## HfC (Fm-3m), Mg interstitial
PBEsol on r2SCAN geometries results
remark: not checked against measurements
heat of solution of Mg from bulk magnesium: 7.93 eV

## polar orthorhombic (Pca21) HfO2 with Y on 6.25% of the cation sites and H on 3.12% of the anion sites, stress-free, one quasi-random Hf30Y2O62H2 cell, uniform polarization reversal with oxygen crossing the cation planes, through Pbcm
HSE06 on r2SCAN+rVV10 geometries results
theoretical VBM–CBM gap (at the transition state): 5.93 eV

## H3PO4 attack on cluster-modeled low-k organosilicate (Si(OH)2F-CH3) in water with Si-C bond rupture, 1 M etchant, 3 more waters treated explicitly, associative channel
LC-ωPBE-D3(BJ)/SMD//B3LYP-D4 results
remark: this method missed its lab check
Gibbs free energy of association of the separated reactants into the reactant complex at 25 °C: 17.2 kJ/mol
ΔG‡(TS1) vs. separated reactants (Si–O formation, 25 °C): 50.3 kJ/mol
free energy ΔG of the reaction intermediate referenced to infinitely separated reactants (adduct, 25 °C): 39.8 kJ/mol
G(TS2) − ΣG(isolated reactants) for Si–C breaking with 2 H transfers at 25 °C: 164.7 kJ/mol
relative Gibbs energy of the post-reaction complex (25 °C, separated reactants as zero): -61.2 kJ/mol

## wurtzite BeO, Au-on-Be substitution
DD-RSH-CAM results
remark: this method missed its lab check on levels
ZPL position for electron capture by a center of charge 0: 7.02 eV
Franck–Condon shift for electron capture at charge 0: 1.32 eV
mean phonon energy of the q → q − 1 electron-capture transition with q = 0: 96 meV
lower limit on the Huang–Rhys factor for electron capture by a center of charge 0: 13.7
classical activation energy for non-radiative electron capture by a centre of charge 0: 6.17 eV
emission maximum assuming radiative electron capture by a center of charge 0: 5.70 eV

## cation-terminated In0.5Ga0.5As(001)/Al2O3 heterostructure, Ga atom (bonded to 2 O at 1.83 to 1.92 Å and 2 As at 2.46 to 2.53 Å; bonded to the added O; 0.6 Å into the In0.5Ga0.5As from the interface) at a Ga dangling bond (backed by two As and one O) with added OH (charge 0; 0.2 Å into the amorphous Al2O3 from the interface) in a stack
PBEsol ΔSCF on HSE06 geometries results
remark: atoms' shifts narrowly missed their lab check; one small model of the interface; the alloy is an ordered stand-in
Ga 2p binding energy shift referenced to the average in the interior of defect-free In0.5Ga0.5As: -0.03 eV
gallium 2p chemical shift excluding final-state screening, referred to the average photoemission line inside the In0.5Ga0.5As without the defect: -0.65 eV
contribution of final-state effects to the gallium 2p XPS peak shift from the mean position inside the In0.5Ga0.5As without the defect: 0.62 eV

## Cu2Al3 (P-3m1), N at a vacancy of Cu near Cu on Al's site, replacing one 1a Al atom
RPBE + defect scattering theory results
remark: not checked against measurements; may depend on the cell's size
average residual resistivity per at.% over crystal directions, dilute limit: 29.6 μΩ cm per at.%

## α-cristobalite SiO2(101) surface with 4.9 single silanol groups per nm², band of the antisymmetric C-H stretch of CH3 bonded to C (mixed with the C-H stretch of CH2 bonded to C and N; 13 modes per cell) at the reacting site after the step O-H* + Hf(NEt2)4 → O-Hf(NEt2)3* + HNEt2, supercell cross-section 1.6 nm²
rev-vdW-DF2 results
remark: the product may have lower forms
d_avg of the bonds involved in the stretching mode: 1.102 Å

## NbAl3 (I4/mmm), Cl(i) migration, at the energy maximum along the 3D migration pathway, 3 Al and 2 Nb around Cl, host Al pushed off regular sites
DFT (r2SCAN) results
remark: rough, from a coarse k-mesh
defect relaxation volume: 29.7 Å³